Ge2O8SnZr in P-1, #2
functional: MACE-MPA-0 (machine-learned potential)
remark: doubtful: the cell and its end members may not have kept one structure
mixing energy relative to SnGeO4 and ZrGeO4 in the P21/c structure: -1.369 meV per atom